DFT results

crystal & space group & functional & result \\
\hline
RbSnICl$_{2}$ & P2$_{1}$/m & r2SCAN+rVV10 shifted to the HSE06 gap & index of refraction at 589 nm for light polarized perpendicular to the ab-plane 1.92; refractive index n$_{b}$ at 589 nm 2.01; real part of the refractive index for E ∥ a at 589 nm 2.94 \\
Y$_{2}$Ir$_{2}$Ag & Immm & r²SCAN & yttrium 4d occupation number per atom 2.0; yttrium 4d band centre (filled states only, Fermi level at zero) -2.67 eV; iridium 5d occupation number per atom 8.1; iridium 5d band centre (filled states only, Fermi level at zero) -2.57 eV; silver 4d occupation number per atom 9.7; silver 4d band centre (filled states only, Fermi level at zero) -5.03 eV \\
CdH$_{10}$C$_{8}$O$_{12}$ & P$\bar{1}$ & r2SCAN+rVV10 & G-modulus 15.2 GPa; Young's modulus 39.3 GPa; ν 0.29; density ρ 2.33 g/cm³; bulk modulus 22.3 GPa; universal elastic anisotropy (A$_{U}$) 5.3 \\
C$_{19}$H$_{15}$O$_{2}$P & P$\bar{1}$ & HSE & calculated direct gap E$_{g}$^dir 3.35 eV; calculated band gap including spin-orbit coupling 3.33 eV \\
Co$_{2}$AgZn$_{9}$ & P4/mmm & r²SCAN & elastic constant C$_{11}$ 149 GPa; elastic constant C$_{12}$ 82.7 GPa; elastic constant C$_{13}$ 103 GPa; elastic constant C$_{33}$ 153 GPa; elastic constant C$_{44}$ 72.7 GPa; elastic constant C$_{66}$ 65.2 GPa \\
K3Al2H9 & P63/mmc & r²SCAN & electron effective mass in the ab plane 0.45 m_0; electron effective mass along the c axis 1.4 m_0 \\
CaSn2I6 & R-3m & r2SCAN+rVV10 & E$_{form}$ -0.96 eV atom⁻¹ \\
Ca2RuPt3Si4 & P-4m2 & r²SCAN & unscreened Drude plasma energy 4.19 eV; lowest bare plasma energy over all polarisations 3.08 eV; energy of the lowest plasmon mode 18.06 eV; −ε′/ε″ (633 nm) 0.19; solar-weighted absorptance of an optically thick sample 41 %; visible light transmittance of a 10 nm film 26 % \\